Calculated properties

Within r²SCAN+rVV10, C<sub>12</sub>H<sub>17</sub>ClFNO (space group P2<sub>1</sub>) is found to have a conduction-band effective mass of 6.80 m0.

Bi1 C2 Ga1 Y4 (space group P-6m2) was studied in r²SCAN, where its mean interband ε″ (800–2500 nm) equals 15.